Calculated properties

We ran DFT-HSE06 on Ca2YSbO6 in R-3 and found that its calculated direct band gap is 6.18 eV, its mass density is 4.82 g/cm³ and its formation energy with respect to competing phases is 23 meV/atom.
When Ag$_{3}$BO$_{3}$-II is calculated with DFT-HSE06, the calculated direct band gap is 2.62 eV.
When orthorhombic LiOH·H$_{2}$O in Pmn2$_{1}$ is calculated with DFT-HSE06, the calculated direct band gap is 6.97 eV.
We ran DFT-HSE06 on Mo3RbO8 in P-3m1, no. 164 and found that its calculated direct band gap is 2.03 eV.
We ran r2SCAN+U on hexagonal BaFe$_{4}$O$_{7}$ in P6$_{3}$/m and found that its calculated direct band gap is 2.42 eV.
When trigonal Cs$_{2}$RbI$_{3}$ in P$\bar{3}$m1 is calculated with HSEsol, the calculated direct band gap is 4.79 eV and the mass density is 4.52 g/cm³.
We ran DFT-HSE06 on tetragonal Cs$_{2}$Se in P4/mmm and found that its calculated direct band gap is 1.78 eV.
When NiReO3 in P-31c is calculated with r2SCAN+U, the calculated direct band gap is 0.96 eV.